Calculated properties

PBEsol predicts that intermetallic Sr₂Cd₆Sn₃ (P6̄2m) has a modulus of elasticity in shear of 23 GPa and a Young's modulus of 58 GPa.